DFT results

- WSSe, sheet: r²SCAN (remark: doubtful) valence band maximum below the vacuum level 5.93 eV
- TaSSe, sheet: LDA (remark: doubtful: it includes the strain energy of another functional's geometry) formation enthalpy -0.97 eV/atom
- Rh: PBE D_calc 12.18 g/cc, average nearest-neighbor distance 2.708 Å, a 3.829 Å, average nearest-neighbor distance around Rh (CN = 12) 2.708 Å; vs expt.: density = 12.41 g/cm³ (ccp, 293 K), a = 3.796 Å (fcc, 293 K)
- ThCr2Si2-type SrCo2P2 (I4/mmm): PBE net magnetic moment μ 0.16 μB/atom
- HfTiSi2C4 (P3m1), SL with (m, n) = (2, 2): PBEsol D_calc 5.574 g/cc, average nearest-neighbor distance 1.950 Å, a 3.231 Å, lattice parameter c 21.79 Å, average nearest-neighbor distance around Ti (CN = 4) 2.022 Å, average nearest-neighbor distance around Hf (CN = 4) 2.119 Å
- LiBiO3 (R-3c): PBE conduction-band effective mass 0.53 m₀
- NbS2, sheet, two layers, turned 180°, S over Nb: rVV10 WF 5.48 eV
- LiSc (P4/nmm), SL with (m, n) = (2, 2): LDA atomic volume 20.6 Å3/atom
- BiSbTe3, ultrathin sheet: PBE+D3(BJ) (remark: doubtful) electron affinity χ 4.26 eV
- MgSnSe2 (Pm): PBEsol formation enthalpy -0.71 eV/atom
- PtSSe, ultrathin sheet: r²SCAN (remark: doubtful) electron affinity χ 4.17 eV
- LaScTaNbO8 (Cm), 1 + 1 superlattice: SevenNet-l3i5 (machine-learned potential) elastic Debye temperature θD 381.1 K